First-principles data

With HSE06+D3(BJ), we obtain for an O vacancy with added H near the interface of amorphous Al2O3 on SnO(001) (2.7 Å into the SnO from interface 1) (remark: one site in one model; includes a wider rearrangement of the stack; the passivant doesn't stay bonded at the defect; an unsure charge correction; its depth differs with its charge; not checked against measurements) an EB for H relative to H_i 5.3 Å into SnO (EF at SnO VBM, EB > 0 bound) of 1.66 eV, a binding energy (positive if bound) relative to interstitial H 5.3 Å into the SnO, Fermi level at mid-gap of SnO of 1.66 eV and a H binding energy, interstitial reference 5.3 Å into the SnO (positive = bound), n-type limit with EF at the SnO CBM of 1.66 eV.